Simulation summary

According to r2SCAN meta-GGA, interstitial H at the (101) twin boundary in monoclinic HfO2 (charge +1, one solute atom per 0.82 nm²) (remark: not checked against measurements; no finite-size charge correction) has a segregation energy from an interstitial site in bulk HfO2 (negative if bound) (most stable site) of -0.15 eV.